Computed values

NaHgBiS4 [I-4] was studied in DD-RSH-CAM, where its calculated electronic band gap equals 2.21 eV.
Zn₃Ca₂SrBa₆ [No. 35] ((001) biaxial strain, ε = +3%) was studied in PET-MAD-S 1.6 (machine-learned potential), where its min. optical phonon freq. at Γ (imag. as negative) equals 37.96 cm⁻¹.
Within LAK, Pd₆NbMg [No. 123] is found to have an E_f of -0.43 eV per atom.
SnHfS₄ [No. 156] ([11̄00] axis strained uniaxially by +4.5%) was studied in HSE06+D3, where its average volume per atom equals 23.8 Å3/atom.
Within DFT-PBEsol, Zn₃MgSe₂STe [No. 8] is found to have a hole effective mass (harmonic mean over directions) of 0.283 m_0, a shear modulus (VRH average) of 23.36 GPa, a Hill-averaged Young's modulus of 61.73 GPa, a Poisson's ratio (Voigt–Reuss–Hill average) of 0.321 and a longitudinal sound velocity vl (polycrystalline) of 4.347 km s⁻¹.
Within PET-MAD-S 1.6 (machine-learned potential), PbPt₄ [No. 87] is found to have an average volume per atom of 17.0 Å3/atom.
AlAuCa [No. 189] was studied in PET-MAD-S 1.6 (machine-learned potential), where its C44 equals 43.73 GPa, its Poisson's ratio (Voigt–Reuss–Hill average) equals 0.285, its longitudinal sound velocity vl (polycrystalline) equals 3.952 km s⁻¹, its transverse elastic wave velocity in the polycrystal equals 2.166 km s⁻¹ and its Debye temperature derived from elastic moduli equals 258.6 K.
ZnPbCdMgSe₄ [No. 82] was studied in B1WC, where its calculated electronic band gap equals 2.03 eV.
C49 hafnium digermanide was studied in DFT-HSE06, where its N(E) within ~0.2 eV of EF equals 0.279 states/eV per atom.
silicon carbide [No. 44] (+3% (001) biaxial strain, out-of-plane dimension fixed) was studied in GFN1-xTB (tight binding), where its strain-induced change in total energy equals 32.57 meV per atom and its mean in-plane stress (negative in compression) equals 13.48 GPa.
Cu₂NbTiSi₄ [No. 99] was studied in PET-OMAD-S (machine-learned potential), where its shear modulus (VRH average) equals 86.36 GPa, its Hill-averaged Young's modulus equals 215.7 GPa, its C11 equals 235.8 GPa, its C12 equals 129.1 GPa, its C13 equals 91.63 GPa and its C33 equals 204.2 GPa.
Within DFT-PBEsol, TiZrW2N4 [Amm2] is found to have an E_f of -1.14 eV per atom.
wurtzite zinc(II) selenide ((101̄0) biaxial strain, ε = -1.5%) was studied in PBEsol+D3(BJ), where its min. optical phonon freq. at Γ (imag. as negative) equals 45.10 cm⁻¹, its orientationally averaged electronic relative permittivity εr,∞ equals 7.169 and its directionally averaged long-wavelength refractive index equals 2.677. Experimentally, unstrained ZnSe (F-43m) has a refractive index of 2.42 (infrared). Experimentally, unstrained ZnSe (phase not stated) has an electronic permittivity of 5.9 (optical dielectric constant).
Within PET-OMat-S (machine-learned potential), Hf3Zn2Sn [P4/mmm] is found to have a shear modulus (VRH average) of 33.64 GPa, a Hill-averaged Young's modulus of 90.90 GPa, a C11 of 146.3 GPa, a C12 of 75.58 GPa, a C13 of 85.18 GPa and a C33 of 130.5 GPa.
Within DFT (LDA), CsAgS [P63/mmc] is found to have an average volume per atom of 27.0 Å3/atom.
Pd₂Cl₅F₃ [No. 8] was studied in DFT-r2SCAN, where its mean F NN distance equals 1.930 Å and its mean Cl NN distance equals 2.289 Å.